Computed values

Task: estimate the r2SCAN result for PtPd2Ti2 (space group Cmcm, No. 63).
Answer: bulk modulus K 186 GPa

Q: What does evGW0 give for GaAl3Sb4 (space group Pmn21)?
A: The calculated energy band gap is 1.57 eV.

Q: What does HSE06 give for GaIn3O6 (space group R3, No. 146)?
A: The calculated direct band gap is 3.08 eV and the calculated band gap with SOC is 3.01 eV.

Q: What does r2SCAN, against HSE06's band edges give for O vacancy in TiSn2O6 (space group Cmm2)?
A: The oxygen vacancy donor level below the conduction band minimum is 0.81 eV and the depth of the defect's deepest level from the nearer band edge is 0.81 eV.

Q: What does the study of a defect (r2SCAN+rVV10, against HSE06's band edges) give for interstitial H in Ga6Al7Sb13 (space group R3)?
A: The defect formation energy E_f (E_F at midgap, most favorable chemical potentials) is 1.63 eV.

Task: estimate the r2SCAN result for Nb32FeBa3O56 (space group P1, No. 1) (remark: the magnetic order is undecided).
Answer: magnetic moment per atom 0.04 μ_B/atom

Task: estimate the r2SCAN+rVV10 result for Ag3LuSb2S6 (space group R3, No. 146).
Answer: rigidity modulus 10 GPa and E 27 GPa

Task: estimate the r2SCAN+U result for Ti6Mg2Ba2Li6O19 (space group R-3, No. 148).
Answer: volume 11.1 Å^3/atom

Task: estimate the r2SCAN result for ZrSi (zirconium monosilicide) (space group Cmmm, No. 65).
Answer: density 5.51 g cm⁻³, E_compound − E_competing phases 52 meV/atom, E_coh per atom 6.11 eV per atom and electronic density of states at the Fermi level N(E_F) 0.27 per eV per atom
As measured, ZrSi (FeB type, Pnma) has a density of 5.65 g/cm³ (x-ray).

Task: estimate the evGW0 from r2SCAN result for TaO(PO4) (space group P4/n).
Answer: minimum direct band gap (evGW0) 7.19 eV

Q: What does r2SCAN+rVV10 give for GdO (gadolinium monoxide) (space group P3m1, No. 156)?
A: The formation energy from the elements is -3.11 eV per atom.

Task: estimate the r2SCAN result for Re2AuPdN4 (space group Pm, No. 6).
Answer: formation energy from the elements 0.09 eV per atom

Q: What does r2SCAN give for Cu2Hf (space group I4/mmm, No. 139)?
A: The magnetic moment per atom is 0.00 μ_B/atom.

Task: estimate the RPBE result for the (112) surface of Ni5AlSi (space group P4/mmm) (slab: large).
Answer: DFT-RPBE adsorption energy E_ads of C 1.80 eV, DFT-RPBE adsorption energy E_ads of O -0.18 eV and RPBE adsorption energy difference E_ads(C) − E_ads(O) 1.97 eV

Task: estimate the rev-vdW-DF2 result for ZnMg2BiTe5 (space group P3m1, No. 156).
Answer: density 5.29 g cm⁻³, E_compound − E_competing phases 122 meV/atom and electronic density of states at the Fermi level N(E_F) 0.30 per eV per atom

Task: estimate the r2SCAN result for Hf2CaLi2N4 (space group R-3m, No. 166).
Answer: volume 11.3 Å^3/atom

Q: What does r2SCAN give for Zr15Hf4ScLiO39 (space group P1, No. 1)?
A: The formation energy from the elements is -3.66 eV per atom.

Task: estimate the r2SCAN+rVV10 result for LiCr4Tc(CO)20(C2HNF2)3(CN)F2 (space group P1, No. 1) (remark: the magnetic order is undecided).
Answer: magnetic moment per atom 0.07 μ_B/atom

Task: estimate the r2SCAN result for ScCuS2 (space group P3m1, No. 156).
Answer: density 3.96 g cm⁻³, E_compound − E_competing phases -30 meV/atom and E_coh per atom 4.95 eV per atom

Q: What does r2SCAN give for a V_O^{×} center in Ta8Ba7O24 (space group Pm-3m, No. 221)?
A: The total magnetic moment difference (cell with one vacancy minus perfect cell) is 0.00 Bohr magnetons.

Q: What does r2SCAN+rVV10 give for Cd2SbI (space group I-42d, No. 122)?
A: The bulk modulus K is 29 GPa.

Task: estimate the r2SCAN+rVV10 result for a TlMgAs(0001) slab (space group R-3m, No. 166).
Answer: ionization potential 3.50 eV

Task: estimate the r2SCAN result for TiHf6ScN10 (space group C2/m, No. 12).
Answer: magnetic moment per atom 0.00 μ_B/atom

Q: What does r2SCAN give for Mg3HgS4O16 (space group P-4m2, No. 115)?
A: The density is 4.13 g cm⁻³, the E_compound − E_competing phases is 108 meV/atom and the E_coh per atom is 4.39 eV per atom.